First-principles data

formula & system & method & remark & NQCC C_Q for Ga-71 [MHz] & EFG tensor asymmetry \\
\hline
amorphous InGaZnO4 cooled from the melt at 270 K/ps & Ga atom (bonded to 4 O; 1.91 Å from the defect) at an O vacancy (charge +2; the missing O was bonded to 2 In and 1 Ga; nearest metals Ga at 1.9 Å, In at 2.4 Å, In at 2.6 Å, Ga at 3.5 Å and Ga at 3.5 Å) & DFT-r2SCAN & such values missed their lab check; a learned potential made the glass & 35.9 & 0.31 \\